{"compound": "ZnCd3Se3Te", "space_group": "Cm", "system": "under uniaxial strain of +1.5% in the [100] direction", "method": "DD-RSH-CAM", "computed bandgap [eV]": 1.7}
{"compound": "Ag-Au-In-Bi compound AgAuIn2Bi2", "space_group": "F222", "method": "r²SCAN+SOC", "computed bandgap [eV]": 0.0}
{"compound": "SbS2", "space_group": "P21", "system": "lattice parameters set to AsS2 values", "method": "HSE06+D3(BJ)", "computed bandgap [eV]": 1.4}
{"compound": "Cs2AlF5 (cesium pentafluoroaluminate)", "space_group": "P4/mmm", "method": "HSE", "computed bandgap [eV]": 7.6}
{"compound": "wurtzite AlAs", "space_group": "P63mc", "system": "-2.4% uniaxial strain along [0001]", "method": "GLLB-SC", "computed bandgap [eV]": 2.7, "lab value": "unstrained AlAs (F-43m): band gap = 2.23 eV"}
{"compound": "Ta-Mn-Pt compound TaMnPt2", "space_group": "Fmmm", "method": "OFR2", "computed bandgap [eV]": 0.0}
{"compound": "Ta-Pd compound TaPd", "space_group": "P4/nmm", "system": "(001) biaxial strain, ε = -3%", "method": "HSE", "computed bandgap [eV]": 0.0}
{"compound": "Zn2Cd4SeS3Te2", "space_group": "C2", "system": "(001) biaxial strain, ε = -4.5%", "method": "LDA", "computed bandgap [eV]": 0.4}
{"compound": "MoNb3CN2", "space_group": "Imm2", "method": "HSE", "computed bandgap [eV]": 0.0}
{"compound": "Nb2WCN2", "space_group": "Amm2", "system": "+1.5% shear strain between [010] and [001]", "method": "optB88-vdW", "computed bandgap [eV]": 0.0}
{"compound": "CsBaGaCl6", "space_group": "P312", "method": "HSE", "computed bandgap [eV]": 5.0}
{"compound": "Pb3GeSe8", "space_group": "P2/m", "method": "HSEsol", "computed bandgap [eV]": 0.0}
{"compound": "Ga4PN3", "space_group": "Cm", "method": "HSE", "computed bandgap [eV]": 0.5}
{"compound": "GeC7", "space_group": "P-43m", "method": "HSE12+SOC", "computed bandgap [eV]": 3.8}
{"compound": "W-Ta compound W3Ta", "space_group": "R-3m", "method": "HSE", "computed bandgap [eV]": 0.0}
{"compound": "NbHfCN", "space_group": "I41md", "method": "GGA-PBEsol", "computed bandgap [eV]": 0.0}
{"compound": "SrIrGe2 (strontium iridium germanide)", "space_group": "R-3m", "system": "(0001) biaxial strain, ε = +0.75%", "method": "HSE", "computed bandgap [eV]": 0.0}
{"compound": "BiBaO2I", "space_group": "I4mm", "system": "shear strain of +6.75% between the [100] and [001] directions", "method": "M08-HX", "computed bandgap [eV]": 5.6}
{"compound": "GeSi3", "space_group": "Cmcm", "method": "LDA", "computed bandgap [eV]": 0.3}
{"compound": "Ga2AlInP4 (gallium aluminum indium phosphide)", "space_group": "Amm2", "method": "r²SCANh", "computed bandgap [eV]": 2.0}
{"compound": "InGa4As5", "space_group": "Imm2", "method": "HSE", "computed bandgap [eV]": 1.0, "lab value": "Ga0.8In0.2As (alloy, F-43m): band gap = 1.13 eV (film, 300 K, direct; epitaxial single crystal on (100) GaAs, n = 1e17-1e18 cm-3, electroreflectance)"}
{"compound": "Mo-Pd compound MoPd2", "space_group": "R-3m", "method": "HSE", "computed bandgap [eV]": 0.0}
{"compound": "Si2Sb2TeSe5", "space_group": "P1", "method": "M06-SX", "computed bandgap [eV]": 1.3}
{"compound": "AgNiTe2", "space_group": "R-3m", "method": "HSE", "computed bandgap [eV]": 0.0}